DFT results

With DFT (r2SCAN), we obtain for Y₃RhZn in Fmmm, no. 69 a mean net atomic charge of Y from Bader analysis of 1.35 e, a mean net atomic charge of Rh from Bader analysis of -2.37 e and a mean net atomic charge of Zn from Bader analysis of -1.67 e.
Calculations on Mg₂RhPt₃Si₄ in P-4m2, no. 115 with DFT (r2SCAN) yield a wavelength of the reflectance dip of 540 nm and a reflectance R(λ_dip) of 52 %.